Simulation summary

With WC, we obtain for intermetallic MnRuZnGa [F-43m] (tetrahedral spin order) a net magnetization of 0.00 μB per atom.